First-principles data

crystal & symmetry & case & functional & mean NN distance [Å] & ⟨d⟩ from the S site to its 4 NNs [Å] \\
\hline
AgGaS2 & I-42d & on the lattice of AgGaSe2 & PBEsol & 2.450 & 2.517 \\